TiO(NO3)2 (titanyl nitrate) (space group Fdd2, #43), (010) surface by r2SCAN+U+rVV10 => ionisation energy 8.85 eV
Fe7Co11 (space group P4/mmm, #123) by DFT-r2SCAN => volume 11.3 Å³/atom
CaZrS3 (calcium zirconium sulfide) (space group R-3, #148) by r2SCAN+rVV10 => volume 23.7 Å³/atom
Mg2Au3TaO6 (space group C2/m, #12) by the study of doping limits (r2SCAN, against HSE06's band edges) => EF − EV at the p-type doping limit -1.26 eV, upper limit of the Fermi level under n-type doping, measured down from the CBM 1.49 eV
Sc3Hf6Ti3AsTe23 (space group P31m, #157) by revTPSS => mass density 7.01 g/cc, electronic DOS g(EF) 0.25 per eV per atom
N2S3O2 (space group C2/c, #15) by r2SCAN+rVV10 => mass density 2.23 g/cc, decomposition energy (negative if stable) 309 meV per atom, cohesive energy per atom 3.66 eV per atom
Zr2Ta2SnC3Sb (space group R3m, #160) by r2SCAN+rVV10 => volume 16.3 Å³/atom
Ga2Al2GeSb2Te (space group C2) by DD-r2SCANH with spin-orbit coupling => offset of the lowest direct gap above the band gap computed with DD-r²SCANH 0.14 eV
NaBaScWO6 (space group F-43m, #216) by DFT-r2SCAN => formation energy -2.96 eV per atom
Ti9(SH)S17 (space group P3m1, #156) by DFT-r2SCAN => mass density 3.03 g/cc, cohesive energy per atom 4.93 eV per atom, electronic DOS g(EF) 0.322 per eV per atom
Fe2GeO4 (space group Fd-3m) by DFT-HSE06 => calculated band gap 2.15 eV [measured: optical gap 2.3 eV (spinel, single crystal, approximate, optical absorption edge)]
CaPd5 (space group P6/mmm), (10-10) surface by DFT-r2SCAN => specific surface energy 1.38 J/m^2